DFT results

Formula, Space group, System, Functional, Remark, Result
Ni₂Rh₅, "I4/mmm, no. 139", -, PBEsol, -, lattice constant a 2.653 Å; lattice constant c 25.20 Å
NiY₂Zn, -, "(110)-oriented slab, about 10 Å thick, with Sc for the outermost Y", PBEsol, -, work function 3.6 eV
S₅Se₅Sn₃Zr₂, "Cm, no. 8", "2D sheet, 2 layers", HSE06+D3(BJ), -, electron affinity 5.8 eV
CoCu₄Zr, "F4̄3m, no. 216", "neutral Zr antisite on the Co site, 24-atom cell", r2SCAN, -, density of states within about 0.4 eV of the Fermi level 0.693 states/eV per atom; spin polarisation near the Fermi level -24.24 %; largest spin moment on one atom 1.708 μB
PdPtSc₂, "Fm3̄m, no. 225", "(110)-oriented surface, 11.5 Å film", MS-PBEl, -, density of states within about 0.2 eV of the Fermi level 0.626 states/eV per atom
CdIn₂S₂Se₂, "C2, no. 5", "neutral In monovacancy (site 1 of 2), 35-atom cell, from the pure elements", HSE06, doubtful: it includes the strain energy of another functional's geometry, defect formation energy 5.7 eV
KZnP, -, "(11-20) film, about 8 Å thick, with Na for the outermost K", PBEsol, -, electron affinity 3.2 eV
As₂Hg, "P3̄m1, no. 164", "(112̄0)-oriented surface, 7.4 Å film", PBEsol, -, computed band gap 0.6 eV
AgBaNaS₄Sn, "I4̄, no. 82", "neutral S monovacancy, 32-atom cell, from the pure elements", r2SCAN, -, defect formation energy 1.8 eV
M-type GdTaO4, C2/c, "Bi substituting for Ta, 1 in 4", PBEsol, -, lattice constant a 7.080 Å; lattice constant b 11.06 Å; lattice constant c 5.119 Å; mean distance from the doped site to its 4 nearest neighbours 2.040 Å; change in volume per atom 2.021 %
AgAu₂Ca₄Pd, "R3̄m, no. 166", "neutral Ag monovacancy, 32-atom cell", r2SCAN, -, mean outward shift of the defect site's first shell of neighbours 0.002 Å; largest shift of a host atom 0.025 Å
As₂Cs₃KNa₂, "C2/m, no. 12", -, r2SCAN, -, energy of formation -0.4 eV/atom
Sc₃Se₂Te₂, "C2/m, no. 12", -, PBEsol, -, volume 24 Å³/atom
Al₂As₃Ga₃Sb₂, "C2, no. 5", "Se-on-As substitution (next to 4 Al), 1 in 9", PET-OMAD-S+D3(BJ) (machine-learned potential), -, substitution energy -0.3 eV
MgNiP, "P4/nmm, no. 129", "(100)-oriented surface, 9.4 Å film", r2SCAN, -, work function 4.2 eV
Ge₂MnPdSr, "I4̄m2, no. 119", "neutral Pd monovacancy, 25-atom cell, from the pure elements", vdW-DF-C09, doubtful: it includes the strain energy of another functional's geometry, defect formation energy 2.0 eV